Computed values

Compound	System	Theory	Remark	Energy of segregation from the center of the slab (negative if exothermic) [eV per N]
6-cation-layer free-standing (10-10) slab of hexagonal wurtzite ZnO (P63mc)	2×1 cell, bare, doped with 2 N for O and 1 O vacancy per 34 Å² cell, dopants in the outermost cation layer	r²SCAN+rVV10	this method missed its lab check; unsure, as the film's gap is nearly or fully closed in r2SCAN+rVV10 with the dopants in the middle	-0.833